First-principles data

LaAgSn2O6 (Pmn21)
functional: r2SCAN
shear modulus: 73 GPa
Young's modulus: 192 GPa